Calculated properties

r2SCAN+rVV10 run on bare Mo(110), reaction MoO2Cl2 → MoO2Cl* + Cl* at a full inhibitor layer of 1,3-dimethylimidazol-2-ylidene (bound by IMe → C5H7N2* + ½ H2; 2.6 per nm²), 1.54 nm² cell (remark: an unconfirmed saddle; the inhibitors move aside, over an unknown barrier) finished: Bader charge of the reacting Cl atom at the transition state = -0.63 e